Simulation summary

With LAK on r2SCAN geometries, we obtain for an O atom (bonded to 3 In and 1 Zn; 3.40 Å from the defect) at interstitial H (charge -1; as H on metal; nearest metals Zn at 2.0 Å, In at 2.0 Å, Zn at 2.0 Å, Zn at 2.3 Å and Zn at 3.1 Å) in a-InZnO (In:Zn = 2:1) (remark: such values missed their lab check; a learned potential made the glass; it may ionize in a larger cell; usually not the lowest form at this charge) a ¹⁷O C_Q of 3.37 MHz.
With r2SCAN with semicore states, we obtain for an O atom (bonded to 1 Ga and 2 Zn at 1.82 to 1.93 Å) in a-GaZnO (Ga:Zn = 1:5) (quenched structure 5, no defects) (remark: such values missed their lab check; a learned potential made the glass) a ¹⁷O C_Q of 5.89 MHz.
With LAK on r2SCAN geometries, we obtain for an O atom (bonded to 2 Ga and 1 Zn; 3.20 Å from the defect) at an O vacancy with one H 2.8 Å away (charge -1; as H on metal; the missing O was bonded to 3 Ga; the metals nearest to the vacant site are Ga at 1.5 Å, Ga at 1.6 Å, Ga at 2.5 Å, Zn at 3.3 Å and Zn at 3.7 Å) in a-GaZnO (Ga:Zn = 1:2) (remark: such values missed their lab check; a learned potential made the glass; metals trap two of the electrons, and in HSE06 such forms are almost never as stable as charge +1) a ¹⁷O C_Q of 5.40 MHz.
Calculations on an O atom (bonded to 2 In and 2 Zn; 3.89 Å from the defect) at an O vacancy (charge 0; the missing O was bonded to 2 Ga and 1 Zn; nearest metals Ga at 1.3 Å, Zn at 1.9 Å, Ga at 2.7 Å, Zn at 2.8 Å and In at 3.4 Å) in amorphous InGaZnO_x (In/Ga/Zn molar ratio 2/1/2) with LAK on r2SCAN geometries (remark: such values missed their lab check; a learned potential made the glass; includes a lasting rearrangement of the glass) yield a ¹⁷O C_Q of 3.85 MHz.
With HSE06 on r2SCAN geometries, we obtain for an O atom (bonded to 1 In and 3 Zn; 3.15 Å from the defect) at an O vacancy (charge 0; the missing O was bonded to 2 In and 2 Zn; nearest metals Zn at 1.5 Å, In at 1.9 Å, In at 2.0 Å, Zn at 2.9 Å and Zn at 3.5 Å) in amorphous InGaZnO_x (In/Ga/Zn molar ratio 5/1/3) (remark: such values missed their lab check; a learned potential made the glass; the structure isn't a minimum in HSE06) a ¹⁷O C_Q of -0.94 MHz.
With r2SCAN, we obtain for an O atom (bonded to 3 Ga; 2.48 Å from the defect) at an O vacancy (charge 0; the missing O was bonded to 3 Ga; nearest metals Ga at 1.4 Å, Ga at 2.2 Å, Ga at 2.8 Å, Zn at 3.3 Å and Ga at 3.3 Å) in a-GaZnO (Ga:Zn = 2:1) (remark: such values missed their lab check; a learned potential made the glass) a ¹⁷O C_Q of 6.32 MHz and an EFG asymmetry parameter η of 0.25.
With LAK on r2SCAN geometries, we obtain for an O atom (bonded to 1 In and 2 Ga; 1.97 Å from the defect) at interstitial H (charge -1; as a hydroxyl; nearest metals Ga at 2.6 Å, Ga at 2.6 Å, In at 2.6 Å, Ga at 2.6 Å and In at 2.7 Å) in amorphous InGaZnO_x (In/Ga/Zn molar ratio 3/2/1) (remark: such values missed their lab check; a learned potential made the glass; it may ionize in a larger cell; metals trap two of the electrons, and in HSE06 such forms are almost never as stable as charge +1; the sign means little, as η is near 1) a ¹⁷O C_Q of -4.65 MHz.
Calculations on an O atom (bonded to 1 In and 2 Ga; 3.00 Å from the defect) at an O vacancy (charge +2; the missing O was bonded to 1 In, 2 Ga and 1 Zn; nearest metals In at 1.9 Å, Ga at 2.2 Å, Zn at 2.2 Å, Ga at 2.3 Å and Zn at 2.9 Å) in amorphous InGaZnO_x (In/Ga/Zn molar ratio 2/1/1) with r2SCAN (remark: such values missed their lab check; a learned potential made the glass) yield a ¹⁷O C_Q of 4.90 MHz and an EFG asymmetry parameter η of 0.44.
With r2SCAN with semicore states, we obtain for an O atom (bonded to 3 Ga at 1.82 to 2.15 Å) in amorphous Ga2O3 (a-Ga2O3) (quenched structure 7, no defects) (remark: such values missed their lab check; a learned potential made the glass) a ¹⁷O C_Q of 5.87 MHz.
Calculations on an O atom (bonded to 1 In and 2 Ga; 2.81 Å from the defect) at an O vacancy holding two H (charge 0; as two H on metals; the missing O was bonded to 1 In and 2 Ga; nearest metals Ga at 1.8 Å, In at 2.2 Å, Ga at 2.4 Å, Ga at 3.4 Å and Ga at 3.8 Å) in amorphous In-Ga-Zn oxide (In:Ga:Zn = 2:3:1) with HSE06 on r2SCAN geometries (remark: such values missed their lab check; a learned potential made the glass) yield a ¹⁷O C_Q of 5.38 MHz.
With r2SCAN with semicore states, we obtain for an O atom (bonded to 2 In and 2 Zn at 1.99 to 2.18 Å) (the lower in coupling of 2 such) in amorphous In-Ga-Zn oxide (In:Ga:Zn = 2:1:3) (defect-free, quenched sample 4) (remark: such values missed their lab check; a learned potential made the glass; the sign means little, as η is near 1) a ¹⁷O C_Q of -2.80 MHz.
With HSE06 on r2SCAN geometries, we obtain for an O atom (bonded to 2 In and 1 Ga; 3.90 Å from the defect) at interstitial H (charge -1; as a hydroxyl; nearest metals In at 2.6 Å, In at 2.7 Å, In at 2.8 Å, Zn at 3.2 Å and In at 3.2 Å) in amorphous InGaZnO_x (In/Ga/Zn molar ratio 4/1/1) (remark: such values missed their lab check; a learned potential made the glass; it may ionize in a larger cell; metals trap two of the electrons, and in HSE06 such forms are almost never as stable as charge +1) a ¹⁷O C_Q of 5.68 MHz.
With LAK on r2SCAN geometries, we obtain for an O atom (bonded to 2 Ga and 2 Zn; to 2 Ga and 1 Zn without the defect; 3.45 Å from the defect) at an O vacancy holding one H (charge +1; as H on metal; the missing O was bonded to 2 Ga and 2 Zn; nearest metals Ga at 1.8 Å, Ga at 1.9 Å, Zn at 2.5 Å, Zn at 2.7 Å and Zn at 3.3 Å) in amorphous InGaZnO_x (In/Ga/Zn molar ratio 1/1/4) (remark: such values missed their lab check; a learned potential made the glass; includes a lasting rearrangement of the glass) a ¹⁷O C_Q of 3.73 MHz.
Calculations on an O atom (bonded to 2 Ga and 1 Zn; 3.08 Å from the defect) at an O vacancy (charge +2; the missing O was bonded to 1 In and 2 Ga; nearest metals Ga at 2.6 Å, In at 2.6 Å, Ga at 2.8 Å, Ga at 3.0 Å and Ga at 3.2 Å) in amorphous In-Ga-Zn oxide (In:Ga:Zn = 1:4:1) with LAK on r2SCAN geometries (remark: such values missed their lab check; a learned potential made the glass) yield a ¹⁷O C_Q of 4.40 MHz.
Calculations on an O atom (bonded to 1 In and 3 Zn; to 1 In and 4 Zn without the defect; 3.54 Å from the defect) at an O vacancy holding one H (charge +1; as H on metal; the missing O was bonded to 4 Zn; nearest metals Zn at 1.9 Å, Zn at 1.9 Å, Zn at 2.4 Å, Zn at 3.1 Å and Zn at 3.2 Å) in amorphous In-Zn oxide (In:Zn = 1:2) with HSE06 on r2SCAN geometries (remark: such values missed their lab check; a learned potential made the glass) yield a ¹⁷O C_Q of -2.31 MHz.
Calculations on an O atom (bonded to 4 In at 2.12 to 2.38 Å) in a-InZnO (In:Zn = 5:1) (quenched structure 6, no defects) with LAK on r2SCAN geometries (remark: such values missed their lab check; a learned potential made the glass) yield a ¹⁷O C_Q of -1.98 MHz.
Calculations on an O atom (bonded to 3 In; 3.44 Å from the defect) at an O vacancy (charge 0; the missing O was bonded to 4 In; nearest metals In at 1.8 Å, In at 2.0 Å, In at 2.4 Å, In at 2.7 Å and In at 3.9 Å) in amorphous In-Ga-Zn oxide (In:Ga:Zn = 10:1:1) with LAK on r2SCAN geometries (remark: such values missed their lab check; a learned potential made the glass) yield a ¹⁷O C_Q of 3.49 MHz.
Calculations on an O atom (bonded to 3 Ga and 1 Zn at 1.86 to 2.23 Å) in amorphous Ga-Zn oxide (Ga:Zn = 5:1) (defect-free, quenched sample 3) with r2SCAN with semicore states (remark: such values missed their lab check; a learned potential made the glass) yield a ¹⁷O C_Q of 3.44 MHz.
With LAK on r2SCAN geometries, we obtain for an O atom (bonded to 3 In and 1 Ga; to 2 In and 1 Ga without the defect; 2.96 Å from the defect) at interstitial H (charge -1; as H on metal; nearest metals Ga at 1.8 Å, In at 1.9 Å, In at 3.0 Å, In at 3.6 Å and In at 3.7 Å) in a-InGaO (In:Ga = 1:1) (remark: such values missed their lab check; a learned potential made the glass; usually not the lowest form at this charge; includes a lasting rearrangement of the glass) a ¹⁷O C_Q of 2.85 MHz.
Calculations on an O atom (bonded to 1 In and 3 Zn; 2.50 Å from the defect) at interstitial H (charge -1; as H on metal; nearest metals Zn at 1.8 Å, Zn at 1.8 Å, Zn at 2.5 Å, Zn at 2.7 Å and In at 3.0 Å) in amorphous InGaZnO_x (In/Ga/Zn molar ratio 1/1/2) with HSE06 on r2SCAN geometries (remark: such values missed their lab check; a learned potential made the glass; usually not the lowest form at this charge) yield a ¹⁷O C_Q of 3.88 MHz.
With LAK on r2SCAN geometries, we obtain for an O atom (bonded to 1 In and 2 Ga; 2.80 Å from the defect) at an O vacancy holding two H (charge 0; as two H on metals; the missing O was bonded to 1 In and 3 Zn; nearest metals Zn at 1.8 Å, In at 1.9 Å, Zn at 2.0 Å, Zn at 3.2 Å and Zn at 3.2 Å) in a-InGaZnO4 at a low density of 4.75 g/cm³ (remark: such values missed their lab check; a learned potential made the glass; includes a lasting rearrangement of the glass) a ¹⁷O C_Q of 4.50 MHz.
Calculations on an O atom (bonded to 1 Ga and 3 Zn; 2.68 Å from the defect) at interstitial H (charge -1; as H on metal; nearest metals Zn at 1.6 Å, Zn at 1.7 Å, Ga at 2.8 Å, Ga at 3.3 Å and Zn at 3.4 Å) in a-GaZnO (Ga:Zn = 1:1) with r2SCAN (remark: such values missed their lab check; a learned potential made the glass; usually not the lowest form at this charge; includes a lasting rearrangement of the glass) yield a ¹⁷O C_Q of -2.60 MHz and an EFG asymmetry parameter η of 0.47.
Calculations on an O atom (neighbours Zn at 1.85 Å (which has 4 O), Zn at 1.95 Å (4 O), In at 2.15 Å (5 O); 2.55 Å from the defect) at interstitial H (charge -1; as H on metal; nearest metals Zn at 1.6 Å, In at 1.9 Å, In at 2.3 Å, Zn at 3.0 Å and Zn at 3.5 Å) in amorphous InGaZnO_x (In/Ga/Zn molar ratio 3/1/1) with HSE06 on r2SCAN geometries (remark: such values missed their lab check; a learned potential made the glass; usually not the lowest form at this charge) yield a ¹⁷O C_Q of 4.97 MHz and an EFG asymmetry parameter η of 0.34.
With r2SCAN, we obtain for an O atom (bonded to 3 In and 1 Zn; 2.93 Å from the defect) at an O vacancy (charge +2; the missing O was bonded to 3 In; nearest metals In at 2.1 Å, In at 2.3 Å, In at 2.4 Å, In at 3.0 Å and In at 3.2 Å) in amorphous InGaZnO_x (In/Ga/Zn molar ratio 5/1/6) (remark: such values missed their lab check; a learned potential made the glass) a ¹⁷O C_Q of -2.09 MHz and an EFG asymmetry parameter η of 0.58.
With HSE06 on r2SCAN geometries, we obtain for an O atom (bonded to 4 Zn; 3.40 Å from the defect) at interstitial H (charge -1; as H on metal; nearest metals Zn at 1.6 Å, Zn at 1.7 Å, Zn at 2.9 Å, Zn at 3.1 Å and Zn at 3.2 Å) in amorphous In-Ga-Zn oxide (In:Ga:Zn = 1:3:6) (remark: such values missed their lab check; a learned potential made the glass; usually not the lowest form at this charge; includes a lasting rearrangement of the glass) a ¹⁷O C_Q of -2.48 MHz.
With LAK on r2SCAN geometries, we obtain for an O atom (bonded to 1 In and 2 Ga at 1.82 to 2.05 Å) in amorphous InGaZnO_x (In/Ga/Zn molar ratio 1/2/1) (quenched structure 7, no defects) (remark: such values missed their lab check; a learned potential made the glass) a ¹⁷O C_Q of 3.49 MHz.
With LAK on r2SCAN geometries, we obtain for an O atom (bonded to 1 In and 2 Ga; 3.00 Å from the defect) at an O vacancy (charge 0; the missing O was bonded to 1 In and 2 Ga; nearest metals Ga at 1.3 Å, Ga at 1.8 Å, In at 2.4 Å, Ga at 3.3 Å and Ga at 3.6 Å) in a-InGaO (In:Ga = 1:5) (remark: such values missed their lab check; a learned potential made the glass) a ¹⁷O C_Q of 4.88 MHz.
Calculations on an O atom (bonded to 3 In and 1 Ga; 3.00 Å from the defect) at an O vacancy holding two H (charge +2; as one H on metal and a hydroxyl; the missing O was bonded to 2 In and 1 Ga; nearest metals Ga at 1.9 Å, In at 2.2 Å, In at 2.2 Å, In at 3.4 Å and In at 3.7 Å) in a-InGaO (In:Ga = 2:1) with LAK on r2SCAN geometries (remark: such values missed their lab check; a learned potential made the glass) yield a ¹⁷O C_Q of -3.04 MHz.